Calculations on Mn₁₁Si₅ (#221) with DFT-r2SCAN yield a ΔEf of -0.2 eV/atom.
Calculations on Pd2Pt5Bi (Pbam) with DFT-r2SCAN yield a ΔEf of 0.0 eV/atom.
Calculations on KSrMnO₄ (#19) with r2SCAN+U yield a ΔEf of -2.2 eV/atom.
Calculations on LuPdGe (#44) with DFT-r2SCAN yield a ΔEf of -1.0 eV/atom.
Calculations on SrPd₆SiAs₃ (#187) with DFT-r2SCAN yield a ΔEf of -0.6 eV/atom.
With r2SCAN+U+rVV10, we obtain for NiSbO₂Cl (#11) a ΔEf of -1.2 eV/atom.
As measured, Cu2S (α) has a formation enthalpy of -79.5 kJ/mol (298.15 K). Calculations on copper(I) sulfide (#44) with DFT-r2SCAN yield a ΔEf of -0.2 eV/atom.
With r2SCAN+U, we obtain for Cs₄BaPu₃O₁₂ (#148) a ΔEf of -2.6 eV/atom.